| Formula | Space group | Case | Method | Result |
|---|---|---|---|---|
| Ta3Nb4Rh | P4/mmm | (110) surface, 11.5 Å film | HSE | theoretical bandgap energy 0.00 eV |
| triclinic HfTi2O6 (hafnium titanium oxide) | P1 | neutral oxygen vacancy (site 1 of 6), 36-atom simulation cell | GGA-PBEsol | theoretical max. energy gap near E_F 2.586 eV |